Calculations on the titanium vanadium oxide TiVO₃ (R3̄, No. 148) (-1% biaxial strain in the (0001) plane) with PBE (remark: not the ground state) yield a lattice constant a of 4.988 Å, a lattice constant c of 14.21 Å, a density of 4.779 g/cm³, a mean distance to the nearest neighbour of 1.982 Å, a shortest distance from Ti to its first shell of neighbours of 1.972 Å and a longest distance from Ti to its first shell of neighbours of 2.079 Å.
Calculations on the gold manganese nickel oxide AuMn₂NiO₄ (Pmmm, No. 47) with MACE-MPA-0 (machine-learned potential) yield a lowest optical phonon at the zone centre (negative if imaginary) of -97.40 cm⁻¹.